Simulation summary

ordered AuBr0.5I0.5, free-standing 2D crystal by r2SCAN -> vertical distance between the top and bottom atoms 4.298 angstrom, a 4.310 angstrom, average Au-site bond length (7 nearest neighbors) 2.844 angstrom